Pd₄Sn (No. 43) / r2SCAN / C_abs/V of a small sphere in water (400–700 nm) 20 μm²/μm³ / C_abs/V of a small sphere in water (700–1350 nm) 5.3 μm²/μm³